DFT results

r2SCAN predicts that tetragonal Au₂Pd₄Sr (I4/mmm, #139) has an intensity reflection coefficient at 450 nm of 45 %, an intensity reflection coefficient at 550 nm of 51 %, an intensity reflection coefficient at 633 nm of 55 % and an intensity reflection coefficient at 650 nm of 55 %.